First-principles data

| compound | case | method | mean Al–Ti bond distance across the interface between added atoms and substrate [Å] |
|---|---|---|---|
| fcc Al(111) surface with one Ti adatom per surface cell | surface cell area 111 Å² | r²SCAN | 2.67 |